First-principles data

CuCdGaS3 (Cm) was studied in DFT-r2SCAN, where its clamped-ion permittivity ε_∞ computed with the r2SCAN functional equals 6.92.
PdCrSbO6 (P4_2nm) was studied in r2SCAN+U, where its maximum magnetic moment on an individual atom equals 2.38 Bohr magnetons, its J_s equals 0.00 T and its energy by which FM order is favored over the best competing order equals -5 meV per magnetic atom.
Within r2SCAN+U, columbite-type NiV2O6 is found to have a formation energy per atom of -2.1 eV per atom.
The (010) surface of VO2 (C2) was studied in DFT-r2SCAN, where its work function equals 5.0 eV. In the lab, VO2 (P21/c) shows a work function of 4.81 eV.
Within DFT-r2SCAN, BiScO4 (P2/c) is found to have a V_avg (vs. Li, lower cutoff 1.5 V) of 2.39 V, a gravimetric Li capacity (1.5 V lower cut-off) of 421 mAh/g, a volume change on Li uptake down to 1.5 V of 65 % and a share of the capacity that could be charge-compensated by complete reduction of bismuth of 100 %.
Within DFT-HSE06, Na3Ca3AlAs4 (P6_3mc) is found to have a Young's modulus of 57.1 GPa, a modulus of elasticity in shear of 23 GPa, a bulk modulus (K) of 39 GPa and an A_U of 0.12.
La5V2O12 (C2) was studied in r2SCAN+U, where its atomic volume equals 15 Å³ per atom.
Within DFT-HSE06, ordered CdSe0.75S0.25 (Pmn2_1) is found to have a calculated band gap of 1.7 eV.